Simulation summary

Crystal; Symmetry; Case; Functional; Remark; Cell spin magnetic moment [μ_B]; Largest local spin magnetic moment μ_spin [μ_B]
trigonal HfSiC₂; #156; neutral Hf monovacancy (V_{Hf}) (site 1 of 3), 36-atom cell; revPBE; doubtful: the moment doesn't fit the electron count, so bands are partly filled on this k-mesh; 1.75; 0.239